We ran OFR2 on Ga2GeSe (#122) and found that its mean electron effective mass is 0.03 electron masses. We ran DFT-HSE06 on rhombohedral perovskite lanthanum gallate and found that its mean electron effective mass is 0.48 electron masses. We ran SCAN+rVV10 on Zn4SiGe3O12 (R3) and found that its mean electron effective mass is 0.27 electron masses. We ran TASK on ordered CdSn0.5Ge0.5PAs (#5) and found that its mean electron effective mass is 0.08 electron masses. We ran r2SCAN+D4 on MgSrC4 (#12) and found that its mean electron effective mass is 0.47 electron masses. We ran AK13 on ordered In0.5Al0.25Ga0.25Se0.75Te0.25 (#6) (remark: doubtful) and found that its mean electron effective mass is 0.33 electron masses. We ran r2SCAN+rVV10 on Th2S2SeH2 (R-3m) and found that its mean electron effective mass is 0.74 electron masses. When LiCsTeCl6 (#149) is calculated with DFT (LDA), the mean electron effective mass is 1.76 electron masses. We ran PBEsol+U on CoSrAsO6 (#149) and found that its mean electron effective mass is 2.77 electron masses. When a 2D sheet of SnCdSCl2 (#63) (1 ML) is calculated with HSE12s (remark: doubtful), the mean electron effective mass is 2.33 electron masses. We ran DFT-r2SCAN on MnCd4S4Se (#82) and found that its mean electron effective mass is 0.13 electron masses. We ran DFT-PBEsol on SnZrCa2N4 (#10) and found that its mean electron effective mass is 0.40 electron masses. We ran HSE06+D3 on a 2D sheet of Bi2Se2Te (#160) (2L) and found that its mean electron effective mass is 0.12 electron masses. When In2AlNP2 (Imm2) is calculated with LAK, the mean electron effective mass is 0.15 electron masses. When Sc7Ga5Ge6O30 (P1) is calculated with DFT-PBEsol, the mean electron effective mass is 0.41 electron masses. When Ga2TeS4 (#12) is calculated with DFT (LDA), the mean electron effective mass is 0.36 electron masses. When AgLi3Sc4Se8 (#82) is calculated with DFT-PBEsol, the mean electron effective mass is 0.63 electron masses. When As4O2SeS3 (#8) is calculated with r2SCAN+D3(BJ), the mean electron effective mass is 0.46 electron masses. We ran DFT (LDA) on AlAgS2O8 (#12) and found that its mean electron effective mass is 0.76 electron masses. We ran DFT-r2SCAN on CaPb4Te2Se3 (Cm) (remark: doubtful) and found that its mean electron effective mass is 0.22 electron masses. When ordered Ca3Sn0.5Si0.5O (#225) is calculated with MS1, the mean electron effective mass is 0.07 electron masses. We ran r2SCAN+rVV10 on a 2D sheet of AsSe2 (#12) (1 ML) and found that its mean electron effective mass is 0.36 electron masses. We ran DFT-PBEsol on Sb2Te2O7 (C2/m) and found that its mean electron effective mass is 0.69 electron masses. We ran EV93 on BeLiAs (#186) and found that its mean electron effective mass is 0.41 electron masses. We ran HISS+SOC on PtSnTiSe6 (#149) and found that its mean electron effective mass is 0.70 electron masses. When Ag4Ta3NbO12 (Im-3m) is calculated with DFT-r2SCAN, the mean electron effective mass is 0.44 electron masses. When ZnSiO3 (zinc metasilicate) (#161) is calculated with DFT-PBEsol, the mean electron effective mass is 0.32 electron masses. When ordered AtBr0.5Cl2.5 (#8) is calculated with HSE06+D3(BJ) (remark: doubtful: it relaxed to a cell whose proportions differ from the given one's by over 8%), the mean electron effective mass is 0.96 electron masses. We ran DFT-r2SCAN on ordered Cs0.5Rb1.5Cd2OSe2 (#1) and found that its mean electron effective mass is 0.23 electron masses. When ZnLiFrPo2 (#119) is calculated with DFT-r2SCAN, the mean electron effective mass is 0.11 electron masses. When Zn2PBr (#122) is calculated with DFT-PBEsol, the mean electron effective mass is 0.15 electron masses. When ordered BeZnTe1.5S0.5 (#8) is calculated with DFT-PBEsol, the mean electron effective mass is 0.36 electron masses.